[r2SCAN meta-GGA] MgCdPtO4 in P1: density = 7.71 g/cm^3, energy relative to the most stable decomposition products = 19 meV per atom, E_coh = 4.33 eV/atom
[r2SCAN meta-GGA] Ta in Pmma: density = 16.55 g/cm^3, energy relative to the most stable decomposition products = 69 meV per atom, E_coh = 7.90 eV/atom, total DOS at the Fermi energy = 0.96 per eV per atom; vs measured: Ta (Im-3m): density = 16.6 g/cm³ (bulk), cohesive energy = 186.8 kcal/mol (298 K)